{"compound": "HfO₂-on-silicon system with (001) substrate orientation", "system": "Si dangling bond (backed by two Si and one O) (charge +1; 0.9 Å into the Si from the interface; nearest its centre are Si at 0.0 Å, O at 1.6 Å and Si at 2.3 Å) in a stack", "method": "PBEsol on HSE06 geometries", "remark": "atoms' shifts narrowly missed their lab check; one small model of the interface", "initial-state Si 2p binding-energy shift caused by the defect (one atom 0.0 Å from the defect's centre) [eV]": 1.30, "initial-state O 1s binding-energy shift caused by the defect (one atom 1.6 Å from the defect's centre) [eV]": 0.80, "initial-state Si 2p binding-energy shift caused by the defect (one atom 2.3 Å from the defect's centre, the lower in value of 2 sorts there) [eV]": 0.57, "initial-state Si 2p binding-energy shift caused by the defect (one atom 2.3 Å from the defect's centre, the higher in value of 2 sorts there) [eV]": 0.65, "initial-state Si 2p binding-energy shift caused by the defect (one atom 3.0 Å from the defect's centre) [eV]": 0.36, "initial-state Si 2p binding-energy shift caused by the defect (one atom 3.2 Å from the defect's centre) [eV]": 0.49}
{"compound": "SiO₂-on-silicon system with (001) substrate orientation", "system": "regular Si-Si bond with added H (charge -1; 0.3 Å into the amorphous SiO2 from the interface; nearest its centre are Si at 1.4 Å, Si at 1.8 Å and O at 1.9 Å) in a stack", "method": "PBEsol on HSE06 geometries", "remark": "atoms' shifts narrowly missed their lab check; one small model of the interface; the passivant doesn't stay bonded at the defect", "initial-state Si 2p binding-energy shift caused by the defect (one atom 3.8 Å from the defect's centre) [eV]": -0.30, "initial-state Si 2p binding-energy shift caused by the defect (one atom 3.9 Å from the defect's centre) [eV]": -0.93, "initial-state Si 2p binding-energy shift caused by the defect (one atom 4.0 Å from the defect's centre) [eV]": -0.60, "initial-state Si 2p binding-energy shift caused by the defect (one atom 4.3 Å from the defect's centre) [eV]": -0.31, "initial-state Si 2p binding-energy shift caused by the defect (one atom 4.4 Å from the defect's centre) [eV]": -0.25, "initial-state O 1s binding-energy shift caused by the defect (one atom 4.5 Å from the defect's centre) [eV]": -0.31}
{"compound": "SiO₂ on strained Si₀.₇₅Ge₀.₂₅(110) lattice-matched in plane to Si", "system": "Si dangling bond (backed by three Si, a centre of the Pb family) with added F (charge 0; 0.3 Å into the Si0.75Ge0.25 from the interface; nearest its centre are Si at 0.8 Å, F at 0.8 Å and Si at 2.7 Å) in a stack", "method": "PBEsol on HSE06 geometries", "remark": "atoms' shifts narrowly missed their lab check; one small model of the interface", "initial-state Si 2p binding-energy shift caused by the defect (one atom 3.8 Å from the defect's centre) [eV]": 0.02, "initial-state O 1s binding-energy shift caused by the defect (one atom 3.8 Å from the defect's centre) [eV]": -0.10, "initial-state O 1s binding-energy shift caused by the defect (one atom 3.9 Å from the defect's centre) [eV]": -0.06, "initial-state Si 2p binding-energy shift caused by the defect (mean over 2 atoms 4.0 Å from the defect's centre) [eV]": -0.03, "initial-state O 1s binding-energy shift caused by the defect (one atom 4.2 Å from the defect's centre) [eV]": -0.05, "initial-state Si 2p binding-energy shift caused by the defect (one atom 4.2 Å from the defect's centre) [eV]": -0.06}
{"compound": "SiO₂/Si₃N₄", "system": "Si dangling bond (backed by three N) with Al in place of the Si (charge +2; 1.4 Å into the amorphous Si3N4 from the interface; nearest its centre are Al at 0.0 Å, N at 1.8 Å and N at 1.9 Å) in a stack", "method": "PBEsol on HSE06 geometries", "remark": "atoms' shifts narrowly missed their lab check; one small model of the interface; atoms move off their sites", "initial-state Si 2p binding-energy shift caused by the defect (one atom 2.9 Å from the defect's centre) [eV]": 1.54, "initial-state O 1s binding-energy shift caused by the defect (one atom 3.2 Å from the defect's centre) [eV]": 1.11, "initial-state Si 2p binding-energy shift caused by the defect (one atom 3.3 Å from the defect's centre, the 4th highest in value of 4 sorts there) [eV]": 0.66, "initial-state Si 2p binding-energy shift caused by the defect (mean over 2 atoms 3.3 Å from the defect's centre, the 3rd highest in value of 4 sorts there) [eV]": 1.40, "initial-state Si 2p binding-energy shift caused by the defect (one atom 3.3 Å from the defect's centre, the 2nd highest in value of 4 sorts there) [eV]": 1.47, "initial-state Si 2p binding-energy shift caused by the defect (one atom 3.3 Å from the defect's centre, the highest in value of 4 sorts there) [eV]": 1.53}